First-principles data

Compound & System & Theory & E$_{LUMO}$ − E$_{vac}$ of the slab after reaction, with any gaseous byproduct removed [eV] \\
\hline
OH-terminated α-cristobalite SiO$_2$(101) with 4.9 OH nm⁻² as single silanols & reaction O-AlMeCl* + H2 → O-AlHCl* + CH4 (co-reactant's ligand exchange; following O-H* + AlMe2Cl → O-AlMeCl* + CH4; the grafted Al is bonded to one O and one OH of the surface), in-plane supercell area of 1.63 nm² & HSE06-D3(BJ)//r²SCAN+rVV10 & -1.64 \\